First-principles data

Calculations on the gas-phase silylation TaBr5 + Si2Cl6 → Ta(SiCl3)Br4 + SiBrCl3 with ωB97X-D3(BJ) yield a distance between the Ta and Br atoms of the reacting bond in the first reactant of 2.46 Å, a Mayer bond order in reactant 1 of the Ta–Br bond involved in the reaction of 1.15, a Ta partial charge in the first reactant (Hirshfeld scheme) of 0.48 e, a d(Si–Si) of the reacting bond in the second reactant of 2.31 Å, a Mayer bond order for the Si-Si bond of the second reactant that undergoes reaction of 0.90 and a partial atomic charge (Hirshfeld) on the reacting silicon of the second reactant of 0.24 e.